First-principles data

Ge-site Ti in stannite-type ZnCu2GeSe4 (substituted fraction x = 1/4) was studied in MACE-MPA-0 (machine-learned potential), where its substitution energy equals -1.93 eV. Within HSE06 hybrid DFT, Zn-site Li (site 3 of 3) in intermetallic La2CuZn4Ga3 (space group #21) (substituted fraction x = 1/12) is found to have a substitution energy of 0.51 eV. Within BEEF-vdW, Ni substituting for Pt in Sr5Pt2Sn (space group Fmmm) (1 in 8) (remark: doubtful: it includes the strain energy of another functional's geometry) is found to have a substitution energy of 1.90 eV. Al-site Be in intermetallic RuAl2 (space group #139) (substituted fraction x = 1/18) was studied in WC (remark: doubtful: it includes the strain energy of another functional's geometry), where its substitution energy equals 0.79 eV. Within HSE06 hybrid DFT, Nb-site Zr (8-fold site) in intermetallic Nb3Ru4In (space group #166) (substituted fraction x = 1/12) is found to have a substitution energy of -1.20 eV. Within optPBE-vdW, Ga-site Cd in intermetallic Zr6CuGa2 (space group #157) (substituted fraction x = 1/12) (remark: doubtful: it includes the strain energy of another functional's geometry) is found to have a substitution energy of 1.37 eV. V substituting for Mn in MgMnAu2 (space group P4/mmm) (1 in 8) was studied in DFT (PBEsol) (remark: doubtful), where its substitution energy equals 0.54 eV. Mo-site Ru in molybdenum nitride (MoN) (space group #156) (substituted fraction x = 1/18) was studied in HSE06 hybrid DFT (remark: doubtful: it includes the strain energy of another functional's geometry), where its substitution energy equals 1.21 eV. Within rVV10, Se-site Te (site 2 of 2) in Ti3S4Se2 (space group #156) (substituted fraction x = 1/8) is found to have a substitution energy of 0.63 eV. Within r2SCAN meta-GGA, S substituting for O (5-fold site) in Sr3V2O8 (space group R-3m) (1 in 32) is found to have a substitution energy of 3.14 eV. Within DFT (PBEsol), B substituting for N (site 1 of 2) in YHf2N3 (space group C2/m) (1 in 15) (remark: doubtful) is found to have a substitution energy of 2.85 eV. Within HSE06 hybrid DFT, S-site Cl in Sc5Sb3S (space group #162) (substituted fraction x = 1/6) is found to have a substitution energy of 0.95 eV. Ge substituting for Al (site 2 of 2) in Co4GaAl3 (space group Pmmm) (1 in 12) was studied in HSE06 hybrid DFT (remark: doubtful: it includes the strain energy of another functional's geometry), where its substitution energy equals 1.53 eV. Nb substituting for Hf in Hf2AlGe4 (space group P-4m2) (1 in 8) was studied in HSE06 hybrid DFT, where its substitution energy equals 0.42 eV. Ag-site Cu in rhodium silver telluride (RhAgTe4) (space group #10) (substituted fraction x = 1/4) was studied in r2SCAN meta-GGA, where its substitution energy equals -0.09 eV. Within DFT-LDA, Tl-site In in thallium mercury selenide (Tl2Hg3Se4) (space group #15) (substituted fraction x = 1/8) (remark: doubtful: it includes the strain energy of another functional's geometry) is found to have a substitution energy of 0.14 eV.